Computed values

Formula & Symmetry & Functional & Magnetic moment per atom [μB per atom] \\
\hline
Rb2AgCeBr6 & P21/c & r2SCAN+U & 0.10 \\
TiCrRhGa & F-43m & r²SCAN & 0.95 \\
Sn₂FeNb & I4mm, tetragonal & r²SCAN & 0.00 \\
VFeLaCaO₆ & P1, triclinic & r2SCAN+U & 0.00 \\